Calculated properties

Crystal	Space group	System	Method	Remark	Result	experiment
tetragonal RbAgSe	I4/mmm	-	DFT (PBE)	-	hole mass (harmonic mean over directions) 1.097 m_e	-
monoclinic ordered Al0.5Ga1.5O3	Cm	-	DFT (PBE)	-	hole mass (harmonic mean over directions) 3.443 m_e	-
monoclinic ordered Sc0.25Al0.75N	Cm	+2% biaxial strain in the (100) plane, other dimensions held	GLLB-SC	doubtful	hole mass (harmonic mean over directions) 2.770 m_e	-
rhombohedral CdSnS2	R3m	+1.5% uniaxial strain along [1-100]	DFT-LDA	-	hole mass (harmonic mean over directions) 0.221 m_e; energy relative to the unstrained cell 0.629 meV/atom; uniaxial stress, positive in tension 0.530 GPa	-
monoclinic ordered Zr0.5Ti0.5O2	P21/m	-	DFT (PBEsol)	-	hole mass (harmonic mean over directions) 1.980 m_e	-
InP	-	+1% uniaxial strain along [111]	RPBE	-	hole mass (harmonic mean over directions) 0.091 m_e; energy relative to the unstrained cell 0.687 meV/atom; uniaxial stress, positive in tension 0.978 GPa	unstrained InP (F-43m): hole mass 0.4 m_e (averaged)
tetragonal YSi2NbO8	I-4m2	-	DFT (PBEsol)	-	hole mass (harmonic mean over directions) 2.421 m_e	-
tetragonal ordered Zr0.5Hf0.5O2	I-4m2	+1.5% biaxial strain in the (001) plane	DFT (PBEsol)	doubtful	hole mass (harmonic mean over directions) 2.071 m_e	-
SnO2	C2221	-	DFT (PBE)	doubtful	hole mass (harmonic mean over directions) 6.675 m_e	-
monoclinic Cd6S2SeTe3	Cm	+1% biaxial strain in the (001) plane	DFT-LDA	-	hole mass (harmonic mean over directions) 0.155 m_e; energy relative to the unstrained cell 1.003 meV/atom; mean in-plane stress, positive in tension 0.630 GPa	-
Sr2MgGe2O7 melilite	-	+0.5% uniaxial strain along [001]	r2SCAN meta-GGA	doubtful	hole mass (harmonic mean over directions) 6.317 m_e	-
orthorhombic ordered Hf0.25Ti0.75O2	C222	-3% biaxial strain in the (001) plane	GLLB-SC	doubtful	hole mass (harmonic mean over directions) 3.055 m_e	-
monoclinic Hf2Sn2S7Se	Cm	-	mBJ	-	hole mass (harmonic mean over directions) 0.918 m_e	-
tetragonal CsGaF4	I-4m2	-	SCAN	-	hole mass (harmonic mean over directions) 5.491 m_e	-
cubic B4N3P	P-43m	-	r2SCAN meta-GGA	-	hole mass (harmonic mean over directions) 0.410 m_e; shear modulus (Hill average) 274.9 GPa; Young's modulus (Hill average) 627.1 GPa; elastic constant C11 597.7 GPa; elastic constant C12 137.0 GPa	-
monoclinic Ge2SiN4	Cc	-1.5% biaxial strain in the (001) plane	r2SCAN meta-GGA	doubtful	hole mass (harmonic mean over directions) 1.367 m_e	-
monoclinic MgCd2ZnS4	Pm	+2.4% biaxial strain in the (001) plane	DFT (PBEsol)	-	hole mass (harmonic mean over directions) 0.449 m_e; energy relative to the unstrained cell 7.321 meV/atom; mean in-plane stress, positive in tension 2.153 GPa	-
cubic Ge3N4	I-43d	+0.75% biaxial strain in the (111) plane	DFT (PBEsol)	-	hole mass (harmonic mean over directions) 1.462 m_e; energy relative to the unstrained cell 1.597 meV/atom; mean in-plane stress, positive in tension 3.231 GPa	-
Sn5Ge3O8	Imm2	+0.75% biaxial strain in the (001) plane	rVV10	doubtful	hole mass (harmonic mean over directions) 1.558 m_e	-
MoTe2	-	two-dimensional structure, -0.5% biaxial strain in its plane	DFT (PBE)	-	hole mass (harmonic mean over directions) 0.683 m_e; energy relative to the unstrained cell 0.643 meV/atom; mean in-plane stress, positive in tension -0.511 N/m	-
trigonal GaAlBN3	P3m1	at 4.5 GPa	DFT (PBE)	-	hole mass (harmonic mean over directions) 0.680 m_e	-
Zn5S3Se2	Cm	-	DFT (PBE)	-	hole mass (harmonic mean over directions) 0.308 m_e	-
orthorhombic HfGe3O8	Immm	-	vdW-DF-cx	-	hole mass (harmonic mean over directions) 1.560 m_e	-
monoclinic Mn2P2O7	P21/c	+0.8% biaxial strain in the (001) plane	RPBE	not the ground state	hole mass (harmonic mean over directions) 1.600 m_e; largest spin moment on one atom 4.578 μB	-